Computed values

## LaLuCu2O2Se2 (P4mm, no. 99), -1.6% uniaxial strain along [100]
PET-MAD-S 1.6 (machine-learned potential) results
energy relative to the unstrained structure: 1.748 meV/atom
uniaxial stress (tension positive): -2.112 GPa

## ordered Mg0.25Cd0.25Zn0.5S (P-42m, no. 111), -1% biaxial strain in the (001) plane
PBEsol+D3(BJ) results
energy relative to the unstrained structure: 0.988 meV/atom
mean in-plane stress σ_∥ (positive = tensile): -0.699 GPa